Calculated properties

[B3LYP-D4/C-PCM with no outer waters] [BiCl2(OH)(H2O)2] species in an aqueous medium, distorted square pyramidal, singlet: d_min(Bi–Cl) = 2.612 angstrom, largest bismuth–chlorine bond distance = 2.632 angstrom, Bi–O(hydroxide) bond distance = 2.136 angstrom, length of the shortest Bi–OH₂ bond = 2.642 angstrom, longest Bi–O(aqua) distance = 2.648 angstrom